Calculated properties

r²SCAN+rVV10 predicts that one Ar atom in non-crystalline SnO₂ (at one cell's lowest site, centred 1.42 Å from the nearest atom of the undisturbed glass, closest contact Ar to O 2.47 Å) (remark: not checked against measurements; a learned potential made the glass; bonds of the glass change) has a solution energy E_sol (gas-phase reference, negative = bound) of 1.86 eV and a ZPE term in the dissolution energy of 0.04 eV.
PBEsol on r²SCAN geometries predicts that a substitutional Sn impurity at the Ni site (Sn_Ni) in Ni₂Al₃ (P-3m1, No. 164) (rich limits set by the pure elements or spontaneous vacancies, ignoring other compounds) (remark: not checked against measurements) has a defect formation energy of dissolved Sn, Ni-rich chemical potentials, bulk Sn reference of 3.02 eV and a defect formation energy of dissolved Sn, Al-rich chemical potentials, bulk Sn reference of 1.47 eV.
PBEsol on rescaled r²SCAN geometries gives the C interstitial (Cᵢ) in tungsten mononitride (Pm-3m, No. 221) (most stable site, C next to 6 W, C taken from diamond) (remark: not checked against measurements) a solution energy without ZPE correction of 0.19 eV.
HSE06 on r²SCAN geometries gives an Ir atom inserted into amorphous GeS₂ (charge +1, Fermi level at mid-gap, mean over cells' lowest sites) (remark: not checked against measurements; a learned potential made the glass; the guest binds to a flaw of the glass in some cells; the glass settled further in some cells) a solution energy relative to a free iridium atom of -6.22 eV.